Crystal	Symmetry	System	Functional	Remark	Result
α-Al2O3	R-3c	interstitial Ni, charge +2, spin 1, about S6 symmetry, nucleus: O with 4 Al at 1.90 to 2.08 Å and 1 Ni at 1.97 Å, 1.97 Å from the atom with the most spin, mean of 6 alike	DFT-HSE06	-	a_iso(¹⁷O) -20.7 MHz; anisotropic ¹⁷O hyperfine coupling constant b (A∥ = a + 2b) -6.76 MHz; C_Q(¹⁷O) 2.13 MHz; electric field gradient asymmetry parameter 0.38; N↑ − N↓ in the atom's Voronoi cell 0.060 electrons; local s-channel spin population (PAW-sphere projection) 0.005 electrons
baddeleyite (ZrO2)	-	defect pair of a substitutional tantalum impurity at the zirconium site and a substitutional nitrogen impurity at the oxygen site (Ta(Zr)–N(O)), charge +1, spin 1/2, on the O site with 3 Zr at a mean 2.09 Å, about C1 symmetry, nucleus: O with 3 Zr at 2.06 to 2.15 Å, 2.82 Å from the atom with the most spin	DFT-HSE06	this charge is never the stable one	a_iso(¹⁷O) -5.27 MHz; anisotropic ¹⁷O hyperfine coupling constant b (A∥ = a + 2b) -3.81 MHz; C_Q(¹⁷O) 0.56 MHz; electric field gradient asymmetry parameter 0.83; N↑ − N↓ in the atom's Voronoi cell 0.022 electrons; local s-channel spin population (PAW-sphere projection) 0.001 electrons
monoclinic HfO2	-	defect pair of a substitutional tin impurity at the hafnium site and a substitutional scandium impurity at the hafnium site (Sn(Hf)–Sc(Hf)), charge 0, spin 1/2, about C1 symmetry, nucleus: O with 2 Hf at 2.02 to 2.10 Å and 1 Sc at 2.05 Å, 2.76 Å from the atom with the most spin	r2SCAN on HSE06 geometries	in a test radical the isotropic part was over 25% off the all-electron value	a_iso(¹⁷O) -8.72 MHz; anisotropic ¹⁷O hyperfine coupling constant b (A∥ = a + 2b) -8.26 MHz
rutile GeO2	P42/mnm	defect pair of a substitutional aluminum impurity at the germanium site and a substitutional aluminum impurity at the germanium site (Al(Ge)–Al(Ge)), charge 0, spin 1, about Cs symmetry, nucleus: O with 1 Al at 1.98 Å and 2 Ge at 1.98 to 2.04 Å, 2.86 Å from the atom with the most spin	DD-PBE0 on HSE06 geometries	-	a_iso(¹⁷O) -27.1 MHz; anisotropic ¹⁷O hyperfine coupling constant b (A∥ = a + 2b) -62.6 MHz; C_Q(¹⁷O) -11.8 MHz; N↑ − N↓ in the atom's Voronoi cell 0.821 electrons
ZrHfO4	Pc	defect pair of a substitutional yttrium impurity at the hafnium site and a substitutional aluminum impurity at the zirconium site (Y(Hf)–Al(Zr)), polar orthorhombic phase, Hf and Zr in alternate (001) planes, charge -1, spin 1/2, about C1 symmetry, nucleus: O with 1 Al at 2.00 Å, 1 Zr at 2.06 Å and 1 Hf at 2.17 Å, 2.47 Å from the atom with the most spin	r2SCAN on HSE06 geometries	this charge is never the stable one; in a test radical the isotropic part was over 25% off the all-electron value	a_iso(¹⁷O) -28.7 MHz; anisotropic ¹⁷O hyperfine coupling constant b (A∥ = a + 2b) -20.8 MHz
rock-salt MgO	-	defect pair of a substitutional gallium impurity at the magnesium site and a substitutional boron impurity at the magnesium site (Ga(Mg)–B(Mg)), charge +1, spin 1/2, about Cs symmetry, nucleus: O with 6 Mg at 2.09 to 2.12 Å, 2.99 Å from the atom with the most spin	PBEsol on HSE06 geometries	this charge is never the stable one	a_iso(¹⁷O) -16.4 MHz; anisotropic ¹⁷O hyperfine coupling constant b (A∥ = a + 2b) -0.34 MHz; C_Q(¹⁷O) 0.38 MHz; N↑ − N↓ in the atom's Voronoi cell 0.004 electrons
beta-Ga2O3	C2/m	defect pair of a substitutional nitrogen impurity at the oxygen site and a substitutional magnesium impurity at the gallium site (N(O)–Mg(Ga)), charge +3, spin 1/2, on the O site with 3 Ga at a mean 1.91 Å and the Ga site with 6 O at a mean 2.00 Å, about C1 symmetry, nucleus: O with 1 N at 1.34 Å and 2 Ga at 2.03 to 2.25 Å, 1.34 Å from the atom with the most spin	DFT-HSE06	-	a_iso(¹⁷O) -14.8 MHz; anisotropic ¹⁷O hyperfine coupling constant b (A∥ = a + 2b) -26.5 MHz; C_Q(¹⁷O) -11.7 MHz; electric field gradient asymmetry parameter 0.59; N↑ − N↓ in the atom's Voronoi cell 0.139 electrons; local s-channel spin population (PAW-sphere projection) 0.002 electrons
hafnon (HfSiO4)	-	defect pair of a substitutional yttrium impurity at the hafnium site and a substitutional boron impurity at the silicon site (Y(Hf)–B(Si)), charge -1, spin 1/2, about Cs symmetry, nucleus: O with 1 Si at 1.63 Å and 2 Hf at 2.12 to 2.24 Å, 4.56 Å from the atom with the most spin, mean of 2 alike	r2SCAN on HSE06 geometries	in a test radical the isotropic part was over 25% off the all-electron value	a_iso(¹⁷O) -3.44 MHz; anisotropic ¹⁷O hyperfine coupling constant b (A∥ = a + 2b) -3.14 MHz
rutile (TiO2)	-	substitutional ruthenium impurity at the titanium site (Ru(Ti)), charge 0, spin 1, about D2h symmetry, nucleus: O with 3 Ti at 1.95 to 1.98 Å, 4.08 Å from the atom with the most spin, mean of 8 alike	DD-PBE0 on HSE06 geometries	-	a_iso(¹⁷O) -0.25 MHz; anisotropic ¹⁷O hyperfine coupling constant b (A∥ = a + 2b) -0.33 MHz; C_Q(¹⁷O) 1.45 MHz; N↑ − N↓ in the atom's Voronoi cell 0.003 electrons
A-type La2O3	-	defect pair of the hydrogen interstitial and a substitutional aluminum impurity at the lanthanum site (H(i)–Al(La)), charge 0, spin 1/2, about C1 symmetry, nucleus: O with 4 La at 2.33 to 2.39 Å, 2.39 Å from the atom with the most spin	PBEsol on HSE06 geometries	this charge is never the stable one; the cell is far too small for this state	a_iso(¹⁷O) -0.14 MHz; anisotropic ¹⁷O hyperfine coupling constant b (A∥ = a + 2b) -3.07 MHz; C_Q(¹⁷O) 0.77 MHz; N↑ − N↓ in the atom's Voronoi cell 0.065 electrons